Calculated properties

tetradymite-type Bi2Te2Se (space group R-3m); HSE06 hybrid DFT; theoretical min. direct gap 0.71 eV; theoretical band gap with SOC 0.25 eV; theoretical smallest direct gap including spin–orbit coupling (SOC) 0.25 eV [measured: band gap 0.3 eV (n-type), band gap 0.3 eV]
TmBi2O4Cl (space group P4/mmm, no. 123); HSE06 hybrid DFT (remark: 4f levels left out); theoretical min. direct gap 2.80 eV; theoretical band gap with SOC 2.31 eV; theoretical smallest direct gap including spin–orbit coupling (SOC) 2.65 eV
LaCo3Cr4O12 (space group Im-3); HSE06 hybrid DFT; theoretical min. direct gap 2.31 eV
InGaSeS2 (space group Cmc2_1, no. 36); HSE06 hybrid DFT; theoretical min. direct gap 2.54 eV; theoretical band gap with SOC 2.37 eV
EuGdCuO4 (space group I4mm); HSE06 hybrid DFT; theoretical min. direct gap 2.98 eV
MgPdCm2O6 (space group P2_1/c, no. 14); r2SCAN meta-GGA; theoretical min. direct gap 1.83 eV
CsCeAgSe3 (space group P21/m); HSE06 hybrid DFT; theoretical min. direct gap 1.23 eV; theoretical band gap with SOC 1.03 eV; theoretical smallest direct gap including spin–orbit coupling (SOC) 1.09 eV
CsKRhF6 (space group P312, no. 149); HSE06 hybrid DFT; theoretical min. direct gap 2.39 eV
Na4ThSe4 (space group C2/m, no. 12); HSE06 hybrid DFT; theoretical min. direct gap 2.92 eV; theoretical band gap with SOC 2.87 eV; theoretical smallest direct gap including spin–orbit coupling (SOC) 2.87 eV
BaCdSbCl (space group P4/nmm, no. 129); HSE06 hybrid DFT; theoretical min. direct gap 0.39 eV; theoretical band gap with SOC 0.17 eV; theoretical smallest direct gap including spin–orbit coupling (SOC) 0.17 eV
Al8SiO14 (space group Pmc2_1, no. 26); HSE06 hybrid DFT; theoretical min. direct gap 5.12 eV; theoretical band gap with SOC 5.12 eV
CsVCl3 (space group P6_3/mmc, no. 194); HSE06 hybrid DFT; theoretical min. direct gap 4.43 eV